Calculated properties

r2SCAN-D4//ωB97X-D3(BJ) run on protolytic elimination of H2 from GeH2I2 + HI to form GeHI3 in the gas phase (remark: the same calculation in ωB97M-V missed its lab check on activation energies) finished: activation enthalpy at 298 K (from separated reactants, singlet path) = 141.5 kJ/mol
DFT (PBEsol) run on Hf0.5Zr0.5O2 (polar orthorhombic, No. 29) doped with La on 3.12% of cation sites and H on 1.56% of anion sites, fully relaxed, single Zr16Hf15LaO63H SQS finished: mean static permittivity (at fixed strain) = 24.5, static permittivity along the long axis a (at fixed strain) = 21.4, static permittivity along b (at fixed strain) = 26.8, static permittivity along the polar axis c (at fixed strain) = 25.3
TASK on r2SCAN+rVV10 geometries run on MFM capacitor at V = 0 (film: Pca21 HfO2 (001), both electrodes: Mo (110)), 8 cation planes thick, bcc Mo strained to fit the film, abrupt single-domain model, polarization counted from cubic fluorite, with 1 O removed for each outermost cation at its top interface (remark: not checked against measurements) finished: difference between the polarities in the two interfaces' mean electron barrier (polarized up minus down) = -0.99 eV
PBEsol on r2SCAN+rVV10 geometries run on freestanding (001)-oriented antipolar Pbca HfO2 thin film with a thickness of 6 cation layers, indexed using lattice constants 10.0 × 5.2 × 5.0 Å, uncoated, 1 V_O and 2 Hf-site Al per lateral cell of 52 Å², dopants confined to the second cation plane from the top (remark: the same calculation in r2SCAN+rVV10 missed its lab check; includes a move of the O vacancy to the surface; the doped film is only metastable with the dopants in the middle) finished: segregation energy from the film's middle (negative if favorable) = -0.836 eV per Al
RPBE//rev-vdW-DF2 run on the reaction IrCl* → Ir* + Cl* on Ir(111) precovered with 3.9 N per nm², 1.03 nm² cell finished: activation barrier from the adsorbed reactant = 1.65 eV, reverse activation barrier from the separately adsorbed products = 0.38 eV, energy of the transition state less that on the clean surface, both relative to the gas = 0.79 eV
rev-vdW-DF2 run on surface reaction Al(CH3)2Cl2* + RuCl(CO)3* ⟶ Ru(CH3)Cl(CO)3* + Al(CH3)Cl2* on the Al/Ru-terminated RuAl(110) slab (remark: this method puts whole depositions too far uphill; a bond is so stretched that an adsorbate may be little more than its pieces) finished: reaction energy (each species adsorbed separately) = -0.40 eV
DFT-LDA run on bilayer with HfS2 below and PtSSe above, AbC AcB stacking, PtSSe layered Se-Pt-S from the bottom, stacking listed bottom to top, anions in uppercase, layers strained to a common in-plane lattice constant (remark: not checked against measurements) finished: interlayer spacing between the facing atomic planes = 2.892 Å, electrostatic potential step (vacuum above minus below) = -664.3 mV, interlayer shear mode of rigid layers = 16.1 cm-1, interlayer breathing mode of rigid layers = 32.3 cm-1
DFT (r2SCAN) run on Cl on O's site in amorphous In-Zn oxide (In:Zn = 2:1), at an O site originally bonded to Zn at 1.87 Å, In at 2.04 Å, Zn at 2.05 Å (remark: a learned potential made the glass; not checked against measurements; one site in one model; includes a lasting rearrangement of the glass) finished: reaction energy of filling the O vacancy (negative if favourable) (from ½Cl2, charge 0 when empty and +1 when filled, Fermi level at the conduction band minimum) = -3.04 eV, reaction energy of filling the O vacancy (negative if favourable) (from ½Cl2, charge +2 when empty and +1 when filled, Fermi level at the conduction band minimum) = -3.41 eV
DFT (r2SCAN) run on wurtzite AlN in P63mc, no. 186, Y–B complex (Y_Al–B_Al), charge 0, Cs symmetry, local vibrational mode: the 2nd highest of 3 (remark: may lie within the host's longitudinal optical band) finished: share of the mode's kinetic energy (on the defect's B) = 0.50, share of the mode's kinetic energy (on an N 1.55 Å from the defect's B, the higher in share of 2 such) = 0.09, share of the mode's kinetic energy (on an N 1.55 Å from the defect's B, the lower in share of 2 such) = 0.08, share of the mode's kinetic energy (on an N 1.47 Å from the defect's B) = 0.06, angle of the motion from the c axis (for the defect's B) = 89 degrees
binary-encounter-Bethe (BEB) theory on Hartree-Fock orbitals with an ωB97M-V threshold run on gaseous TeS2, name: tellurium disulfide (remark: this method missed its lab check) finished: peak total electron-impact ionization cross section = 12.0 Å²
DFT (PBEsol) run on In-doped Σ7 (321)[-111] symmetric tilt grain boundary in bcc Mo, areal solute density 1/0.93 nm⁻² (remark: only its sign in r2SCAN was checked against measurements) finished: Rice-Wang change in the work of separation per solute atom (negative if embrittling) (solute at its most stable site on either fracture surface) = -1.56 eV
hybrid DFT (HSE06) run on rutile GeO2 in P42/mnm, no. 136, Pt-for-Ge substitution (remark: spin-orbit coupling matters here, and is left out; less sure for a partly filled d or f shell; the host's gap may be too narrow) finished: transition level above valence band (+1/0) = 0.50 eV, transition level below conduction band (+1/0) = 3.28 eV
G0W0@ωB97X-D3(BJ)//ωB97X-D3(BJ) run on gaseous Ir(iPr-amd)(CO)2, name: dicarbonyl(N,N'-diisopropylacetamidinato)iridium (remark: not checked against measurements) finished: binding energy of occupied level 13 (counted from the highest, with levels of like energy grouped) = 13.8 eV, binding energy of occupied level 14 (counted from the highest, with levels of like energy grouped) = 14.5 eV, binding energy of occupied level 15 (counted from the highest, with levels of like energy grouped) = 14.8 eV, binding energy of occupied level 16 (counted from the highest, with levels of like energy grouped) = 15.1 eV, binding energy of occupied level 17 (counted from the highest, with levels of like energy grouped) = 15.2 eV, binding energy of occupied level 18 (counted from the highest, with levels of like energy grouped) = 15.2 eV
DFT (PBEsol) run on (100)-oriented 180° domain boundary in polar orthorhombic HfO2, space group Pca2_1, with the tetragonal pattern kept and the polar layers shifted by half a cell (remark: not checked against measurements; the functionals may have ended in unlike forms of the wall) finished: wall energy = 437.1 mJ/m²
r2SCAN+rVV10//rev-vdW-DF2 run on Co(acac)3 adsorbed on Co/Si-terminated CoSi(100) precovered with 2.6 CH3 per nm², 1.56 nm² cell, acac: acetylacetonate (remark: the same calculation in rev-vdW-DF2 missed its lab check on clean surfaces; the slab's lower magnetic state isn't used) finished: adsorption energy (negative if bound) = -2.14 eV, change in adsorption energy from the clean surface (positive if weaker) = 0.40 eV
DFT (r2SCAN) run on amorphous In-Ga-O with In:Ga = 3:1, In atom (bonded to 5 O; 2.68 Å from the defect) at interstitial H (charge +1; as a hydroxyl; nearest metals In at 2.7 Å, In at 2.7 Å, In at 2.8 Å, In at 2.9 Å and In at 3.0 Å) (remark: such values missed their lab check, which had only other elements; a learned potential made the glass; includes a lasting rearrangement of the glass) finished: quadrupole coupling C_Q of ¹¹⁵In = 182 MHz, field-gradient asymmetry η = 0.52
HSE06 on r2SCAN+rVV10 geometries run on monoclinic HfO2 (P21/c) alloyed with Ba and W at 6.25% and 6.25% of the metal sites, respectively, fully relaxed, single Hf28Ba2W2O64 SQS (remark: not checked against measurements) finished: energy relative to the polar Pca21 phase = -56.7 meV per formula unit
PBE0-D3(BJ)//ωB97X-D3(BJ) run on protolysis reaction MoF6(g) + CH3C(O)OH(g) → Mo(CH3C(O)O)F5(g) + HF(g) (remark: the same calculation in ωB97M-V missed its lab check on transition metals' reaction enthalpies) finished: reaction enthalpy at 298 K = 27.6 kJ/mol
r2SCAN+rVV10 run on SiH2(NHtBu)2 adsorbed on Ge(100)-(2×1), with one OH and one H on each dimer, and every OH on the same side of the row, molecular adsorbate, areal density 0.39 nm⁻² (remark: at best metastable, as a reacted form is lower in r2SCAN+rVV10) finished: deformation energy of the surface = 0.08 eV, deformation energy of the adsorbate = 0.12 eV, interaction energy of the deformed adsorbate and surface = -1.18 eV, nonlocal dispersion term of the adsorption energy = -0.47 eV
DFT (r2SCAN) run on H_i near the interfaces of the HfO2/SiO2/Si(001) stack, 2.0 Å into the amorphous HfO2 from interface 3, the second interface of SiO2 with HfO2, bonded to 1 O at charge +1, bonded to 2 Hf at charge -1, Fermi level at the VBM of Si, against H2 molecules (remark: one site in one model; not checked against measurements) finished: formation energy (charge +1) = 0.28 eV
harmonic transition-state theory on rev-vdW-DF2 run on Rh(211) surface step CH3OH(a) → CH2OH(a) + H(a) (1.7 MeCp/nm² preadsorbed), slab area 1.78 × 10⁻¹⁴ cm² per cell (remark: this method missed its lab check on clean surfaces' barriers; the layer has a lower arrangement that the search missed; any barrier to entering the layer is left out) finished: log10 of the reaction probability per collision from the gas (300 °C, if the layer doesn't block it) = -1.1
r2SCAN+rVV10 run on TiN/o-ZrO2/TiN stack in short circuit ((001)-oriented Pca2_1 film, Ti-terminated (111) electrodes), 10 cation layers, rock-salt TiN strained to match the film, abrupt interfaces, single domain, polarization referenced to cubic fluorite (remark: not checked against measurements; a band edge is near the Fermi level in r2SCAN+rVV10, so carriers may spill into the film) finished: out-of-plane zero-field polarization of the structure in the film's middle (counted from cubic fluorite) = 48.2 μC/cm², electric displacement field in the film's middle = 46.7 μC/cm²
DFT (r2SCAN) run on glassy In2O3, O atom (bonded to 4 In; to 3 In without the defect; 2.72 Å from the defect) at an O vacancy (charge +2; the missing O was bonded to 4 In; nearest metals In at 2.3 Å, In at 2.5 Å, In at 2.5 Å, In at 2.7 Å and In at 3.7 Å) (remark: not checked against measurements; a learned potential made the glass; without the cell's charged background, about 0.2 eV higher per unit of positive charge; with the core hole its sign may differ) finished: initial-state O 1s binding-energy shift (relative to its element's mean in the defect-free film) = 0.14 eV, initial-state O 1s binding-energy shift (relative to the same atom without the defect) = 0.49 eV
LAK with a full core hole on r2SCAN geometries run on amorphous In-Ga-Zn oxide (In:Ga:Zn = 1:2:1), O atom (of a hydroxyl; neighbours Ga at 2.03 Å (which has 5 O), Zn at 2.04 Å (4 O), In at 2.16 Å (6 O); H at 0.994 Å; 0.99 Å from the defect) at interstitial H (charge +1; as a hydroxyl; nearest metals Zn at 2.4 Å, Ga at 2.5 Å, In at 2.7 Å, Zn at 2.8 Å and Zn at 2.9 Å), 1 eV broadening, energy scale calibrated to ZnO's measured peak (remark: such values missed their lab check; a learned potential made the glass) finished: onset of the O K-edge absorption (where the cross-section reaches 0.25 Mb) = 534.28 eV, centroid of the O K-edge absorption (over 528 to 548 eV) = 539.75 eV, peak energy of the O K-edge absorption (1st of 3 peaks) = 536.9 eV, peak energy of the O K-edge absorption (2nd of 3 peaks) = 538.4 eV, peak energy of the O K-edge absorption (3rd of 3 peaks) = 540.8 eV
hybrid DFT (HSE06) run on beta-Ga2O3, Zn–Ge complex (Zn_Ga–Ge_Ga), charge +1, spin 1/2, on the Ga site with 4 O at a mean 1.84 Å and the Ga site with 4 O at a mean 1.84 Å, about C1 symmetry, nucleus: Ge with 4 O at 1.74 to 1.78 Å, part of the defect, 4.73 Å from the atom with the most spin (remark: the isotropic part lacks core polarization) finished: principal ⁷³Ge hyperfine value (smallest in size) = 0.08 MHz, principal ⁷³Ge hyperfine value (middle in size) = 0.14 MHz, principal ⁷³Ge hyperfine value (largest in size) = 0.15 MHz
PBEsol ΔSCF on r2SCAN+rVV10 geometries run on pristine β-Si3N4(0001), surface Si atom (bonded to 3 N and H; 0.4 Å below the adsorbate-free surface's top heavy atom) beside intact adsorbed SiH3(NiPr2), coverage 0.67 × 10¹⁴ cm⁻² (remark: its lab check passed, but had no case like this; the surface is metastable, as it has a lower form; at best metastable, as a reacted form is lower) finished: core-level Si 2p3/2 binding energy (from the vacuum level of the adsorbate-free surface, calibrated to one measured line) = 106.86 eV, core-level Si 2p3/2 binding-energy shift (relative to the substrate's own line) = 0.13 eV
ωB97M-V//r2SCAN+rVV10 run on bare NiO(100), etch step *OH + *OH → *O + H2O(g) (H2O forming from OH and a neighbouring OH; once the site has reacted with 2 HF), 1.38 nm² cell (remark: not checked against measurements; no Hubbard U; other bonds change too; the initial surface may have a lower form; the reference surface relaxed to a lower form) finished: reaction energy (to the separated products, at the best site found) = 0.83 eV
rev-vdW-DF2 run on adsorbed Hf(NH2)F3 on Hf/N-terminated HfN(100) finished: shortest bond from adsorbate Hf to surface N = 2.02 Å, shortest bond from adsorbate Hf to surface Hf = 3.14 Å, shortest bond from adsorbate F to surface Hf = 2.27 Å, shortest bond from adsorbate N to surface Hf = 2.36 Å, longest Hf-F bond length within the adsorbate = 2.08 Å, Hf-N bond length within the adsorbate = 2.17 Å
optB86b-vdW on r2SCAN geometries run on hexagonal NbSi2 in P6222, no. 180, Y-for-Nb substitution (remark: not checked against measurements) finished: solution energy (against bulk Y and bulk Nb) = 1.47 eV
optB88-vdW on rev-vdW-DF2 geometries run on bare Al(111), ordered monolayer of the thiol C8H18S (R-SH → RS* + ½ H2, R = octyl), 4.84 molecules per nm², 1 per cell (remark: this kind of calculation missed its lab check; such changes were mostly too negative; noisy by about 0.05 eV; a thicker slab binds a little more weakly) finished: change in work function on coating = -0.80 eV
DFT (r2SCAN) run on hexagonal HfB2 in P6/mmm, no. 191, AlB2-type phase, stretched in the [2-1-10] direction under uniaxial stress conditions finished: transverse strain (along [0001], at 1% tensile strain) = -0.3 %, transverse strain (along [0001], at 2.5% tensile strain) = -0.6 %, transverse strain (along [0001], at 5% tensile strain) = -1.2 %, transverse strain (along [0001], at 7.5% tensile strain) = -1.7 %, transverse strain (along [0001], at 10% tensile strain) = -2.4 %
HSE06-D3(BJ)//r2SCAN+rVV10 run on bare InP(110), etch step SF4(g) → 2 F (each on 1 In) + SF2 (on 1 P) (SF4 breaking its S-F bond), 1.47 nm² cell (remark: not checked against measurements; the saddle may be that of another motion) finished: activation barrier (from the start of the path) = 0.19 eV, transition-state energy (relative to the separated reactants) = -0.52 eV, reverse barrier = 0.84 eV